Computed values

[LDA] ZrWSn2Se4S4 [C2/m], 1 + 1 superlattice: mean atomic volume = 23 Å³/atom
[MACE-MPA-0 (machine-learned potential)] cubic CoMoTa2 [Fm-3m]: mean atomic volume = 16 Å³/atom
[PBE] tetragonal ZnCdSe2 [P-4m2]: mean atomic volume = 26 Å³/atom
[EAM (force field)] AgAu [P4/mmm], 1 + 1 superlattice: mean atomic volume = 17 Å³/atom